Computed values

formula & space group & case & theory & remark & result \\
\hline
reaction W(CO)6(g) + 2 (CH3)3CNH2(g) → W(s) + 11/4 CH3C(CH2)CH3(g) + 3 CO2(g) + N2(g) & - & - & rev-vdW-DF2 & this method missed its lab check, putting depositions too far uphill & reaction energy (electronic) -0.05 eV; reaction free energy at 200 °C with each gas at 1 bar -2.66 eV; reaction free energy at 300 °C with each gas at 1 bar -3.15 eV; reaction free energy at 400 °C with each gas at 1 bar -3.65 eV \\
ZrSi2 & No. 63 & Si-site K, most stable of the symmetry-inequivalent sites, chemical-potential limits from the pure elements or the onset of spontaneous vacancies, other compounds neglected & optB86b-vdW on r²SCAN geometries & not checked against measurements & dissolution energy of K from bulk K (Zr-rich) 2.99 eV; dissolution energy of K from bulk K (Si-rich) 3.99 eV \\
N2H4* → 2 NH2* on CH2CHCH2-precovered Ru(0001) (2.9 CH2CHCH2/nm²) & - & lateral cell area: 1.02 nm² & rev-vdW-DF2 & - & N···N distance in the TS, breaking bond 1.81 Å; magnitude of the TS imaginary frequency with the slab atoms held fixed 451 cm^-1; net Bader charge of the adsorbate at the transition state -0.11 e; E_ZPE(TS) − E_ZPE(IS) -0.08 eV \\
wurtzite AlN & No. 186 & N-site O adjacent to N-site O, charge +1, spin 1/2, about Cs symmetry, nucleus: Al with 2 N at 1.88 to 1.91 Å and 2 O at 1.99 to 2.00 Å, with the most spin & DD-PBE0 on HSE06 geometries & this charge is never the stable one & ²⁷Al quadrupolar coupling constant 13.2 MHz; N↑ − N↓ in the atom's Voronoi cell 0.263 electrons \\
monoclinic ZrO2 & - & Zr-site Si adjacent to the O self-interstitial, charge -1, spin 1/2, about C1 symmetry, nucleus: Zr with 8 O at 2.07 to 2.40 Å, 2.26 Å from the atom with the most spin & r²SCAN on HSE06 geometries & this charge is never the stable one; the isotropic part lacks core polarization; in a test radical the isotropic part was over 25% off the all-electron value & axial hyperfine parameter b of ⁹¹Zr (defined by A∥ = a + 2b) 0.38 MHz \\
the reaction Ti(CH3)Cl3* + H* → Ti(CH3)Cl2* + HCl* on Al-terminated Al3Ti(110) & - & - & RPBE//rev-vdW-DF2 & this method puts whole depositions too far uphill & reaction energy for separately adsorbed reactants and products 1.31 eV \\
F diffusion along the coincidence interface of Cu(111) with N-terminated TiN(111) & - & matched at 4:3 surface cells, rotated by 30°, TiN strained by -2.4% and -2.4% & DFT (PBEsol) & the same calculation in r2SCAN missed its lab check; an idealized interface; some host atoms leave their sites in the lowest form & segregation energy relative to the most stable site in bulk Cu (negative = favourable) -0.73 eV \\
alpha-GaN & - & N-site As adjacent to N-site As, total magnetization (μB): 0 for q = +2, 1 for q = +1 & HSE06 + one-dimensional multiphonon theory & other routes probably dominate; such values missed their lab check badly, and real capture can be far faster & direct MPE electron capture cross section at room temperature (initial charge +2) 9.5e-21 cm²; direct MPE electron capture cross section at 150 K (initial charge +2) 2.5e-21 cm²; direct MPE electron capture cross section at 450 K (initial charge +2) 3.3e-20 cm²; electron trapping coefficient at room temperature via direct multiphonon emission, trap charge state +2 prior to capture 2.5e-13 cm³/s; local Arrhenius activation energy of the electron-capture cross-section σ_n at about 300 K, trap charge +2 before capture 0.07 eV \\
gas-phase reaction SnClF + HF → SnF2 + HCl & - & - & transition-state theory with Eckart tunneling on r²SCAN-D4//ωB97X-D3(BJ) & the same calculation in ωB97M-V missed its lab check on rates; overstated, as the saddle lies below the reactants & log10(k_∞/cm³ molecule⁻¹ s⁻¹) at 100 °C -11.8; log10(k_∞/cm³ molecule⁻¹ s⁻¹) at 200 °C -11.4; log10(k_∞/cm³ molecule⁻¹ s⁻¹) at 300 °C -11.3; log10(k_∞/cm³ molecule⁻¹ s⁻¹) at 400 °C -11.4 \\
amorphous Ga-Zn-O with Ga:Zn = 2:1 & - & Ga atom (bonded to 4 O; to 5 O without the defect; 3.65 Å from the defect) at interstitial H (charge -1; as H on metal; nearest metals Ga at 1.6 Å, Ga at 2.7 Å, Zn at 3.0 Å, Zn at 3.0 Å and Ga at 3.1 Å) & HSE06 on r²SCAN geometries & such values missed their lab check; a learned potential made the glass; usually not the lowest form at this charge & ⁷¹Ga quadrupolar coupling constant C_Q -9.1 MHz \\
C on Ga's site with added H near the interface of Al2O3 on GaN(0001) & - & 5.9 Å into the GaN from interface 1, the Ga face, (0001), of GaN against Al2O3 & HSE06 hybrid DFT & one site in one model; shallow levels aren't counted; the passivant doesn't stay bonded at the defect & stable charge state at the VBM of GaN 2 e; stable charge state at the CBM of GaN 0.00 e \\
rutile TiO2 & P42/mnm & Tc on Ti's site, net spin 2 μB at charge +1 and 3 μB at charge 0 & r2SCAN meta-GGA & depends on the cell's size; the host also self-traps holes; from an extrapolated curve; such barriers missed their lab check, and real ones can be far lower & hole capture barrier E_b (classical, CCD, initial charge state q = 0) 0.04 eV \\
the reaction SiH4* + I* → SiH3* + HI* on Si-terminated Mo5Si3(110) & - & - & harmonic transition-state theory on optB88-vdW//rev-vdW-DF2 & the same calculation in rev-vdW-DF2 missed its lab check on barriers; the barrier may be too low, as DFT didn't follow the whole path; a much lower path may exist & log10 of the forward rate constant in s⁻¹ at 200 °C, per site at unit coverages -9.8; log10 of the forward rate constant in s⁻¹ at 300 °C, per site at unit coverages -5.6; log10 of the forward rate constant in s⁻¹ at 400 °C, per site at unit coverages -2.7; log10 of the reverse rate constant in s⁻¹ at 300 °C, per site at unit coverages 5.1 \\
amorphous In2O3 (a-In2O3) & - & In atom (with a share of the trapped electrons; neighbours O at 2.09, 2.12, 2.27 and 2.38 Å; nearest metal In at 3.05 Å; 1.94 Å from the defect) at an O vacancy holding one H (charge -1; as H on metal; the missing O was bonded to 4 In; nearest metals In at 1.9 Å, In at 2.2 Å, In at 2.4 Å, In at 2.4 Å and In at 3.4 Å) & r2SCAN meta-GGA & a learned potential made the glass; it may ionize in a larger cell; metals trap two of the electrons, and in HSE06 such forms are almost never as stable as charge +1; includes a lasting rearrangement of the glass & change in atomic-sphere s occupancy Δn_s (same atom, with the defect minus without) 0.11 \\
Al on Zn's site with added H near the interface of amorphous Al2O3 on ZnO(11-20) & - & depth in ZnO = 2.3 Å, relative to interface 1 & HSE06 hybrid DFT & one site in one model; not checked against measurements & H BE w.r.t. isolated atom (Fermi level at ZnO VB maximum, positive = bound) 4.34 eV; H removal energy referenced to the free atom at E_F = (E_c + E_v)/2 of ZnO (positive if bound) 3.08 eV; E_bind(H) (isolated-atom reference, exothermic positive, E_F = E_CBM of ZnO) 1.82 eV \\
amorphous Ga-Zn-O with Ga:Zn = 1:5 & - & Zn atom (bonded to 3 O; to 4 O without the defect; 1.80 Å from the defect) at an O vacancy (charge +2; the missing O was bonded to 1 Ga and 2 Zn; nearest metals Zn at 1.8 Å, Zn at 1.8 Å, Ga at 2.9 Å, Zn at 3.1 Å and Zn at 3.5 Å) & LAK on r²SCAN geometries & such values missed their lab check; a learned potential made the glass & electric quadrupole interaction constant C_Q(⁶⁷Zn) 48.9 MHz \\
Rh(C2H4)2(2,4-pentanedionate) adsorbed on Rh(111) with a precoverage of 7.6 CO per nm² & - & 1.57 nm² cell, acac: acetylacetonate & RPBE//rev-vdW-DF2 & the same calculation in rev-vdW-DF2 missed its lab check on clean surfaces; it may split as it lands & adsorption energy relative to that on the clean surface (positive = destabilized) 2.09 eV \\
one F atom on free-standing monolayer h-BN with a Stone–Wales defect & - & relaxed defect not equivalent on both faces, the upper face chosen by convention & r²SCAN+rVV10 & r2SCAN+rVV10 missed the one such barrier measured; bonds of the sheet break open; the atom heals the defect & penetration barrier from the upper side, relative to the initially adsorbed state 3.49 eV; bottom-to-top penetration barrier from the landing site 3.49 eV; saddle-point energy for passage through the sheet relative to the isolated atom 0.03 eV; energy relative to ½ F2 at the transition state for passing through 0.87 eV; TS energy for passing through the layer relative to the pristine-layer adatom 1.65 eV \\
W at the Σ13 (431)[-111] symmetric tilt grain boundary in fcc Cu & - & substituting for Cu, 3.07 solute atoms per nm² & PBEsol + Landauer transport & the same calculation in r2SCAN missed its lab check on pure metals' clean boundaries; may not be converged & segregation-induced change in GB specific resistance 0.83 fΩ m²; RA 0.971 fΩ m²; electron reflection coefficient R (mean) 52.9 %; areal Landauer conductance 0.5449 ×10¹⁵ S/m² \\
rutile SnO2 & No. 136 & Sn-site Nb adjacent to Sn-site Zn, charge 0, spin 1/2, about Cs symmetry, nucleus: Sn with 6 O at 2.00 to 2.17 Å, 2.17 Å from the atom with the most spin & PBEsol on HSE06 geometries & the isotropic part lacks core polarization & Fermi contact term of the ¹¹⁹Sn hyperfine interaction 156 MHz; ¹¹⁹Sn dipolar hyperfine coupling T (A∥ = a_iso + 2T) 4.23 MHz \\
amorphous In-Ga-Zn oxide (In:Ga:Zn = 1:1:4) & - & O atom (bonded to 1 In, 1 Ga and 1 Zn; 3.15 Å from the defect) at an O vacancy (charge 0; the missing O was bonded to 3 Zn; nearest metals Zn at 1.6 Å, Zn at 1.7 Å, Zn at 2.1 Å, Zn at 3.0 Å and Zn at 3.0 Å) & r2SCAN meta-GGA & such values missed their lab check; a learned potential made the glass & oxygen-17 quadrupolar coupling C_Q 3.91 MHz; η_Q 0.45 \\
CH3CH(CH3)OH adsorbed on Mo(110) precovered with 5.3 Br per nm² & - & 1.12 nm² cell & r²SCAN+rVV10//rev-vdW-DF2 & the same calculation in rev-vdW-DF2 missed its lab check on clean surfaces; the layer rearranges into a higher form than its reference, and a lower one may exist & surface binding energy of the adsorbate, E_b (negative if bound) -0.92 eV; adsorption energy relative to that on the clean surface (positive = destabilized) 0.28 eV \\
amorphous In-Ga-O with In:Ga = 2:1 & - & Ga atom (bonded to 4 O at 1.81 to 1.95 Å), defect-free, melt-quenched sample 7 & r²SCAN with semicore states & such values missed their lab check; a learned potential made the glass; the sign means little, as η is near 1 & ⁷¹Ga quadrupolar coupling constant C_Q -23.8 MHz \\
gaseous Y(NCO)2 & - & name: bis(isocyanato)yttrium & ωB97M-V//ωB97X-D3(BJ) & not checked against measurements & adiabatic ionization energy 6.33 eV \\